First-principles data

| compound | case | theory | remark | relative stacking energy (reference: AbbA BaaB) [meV per unit cell] | interlayer spacing d (between the facing atomic planes) [Å] | potential step (top vacuum minus bottom vacuum) [mV] |
|---|---|---|---|---|---|---|
| bilayer of GaSe-type GaInTe2 (Te-Ga-In-Te from the bottom) midway between AbbA BaaB and AbbA CbbC stacking | registry given bottom first, anions in caps | r2SCAN+rVV10 | not checked against measurements | 19.97 | 3.620 | -233.6 |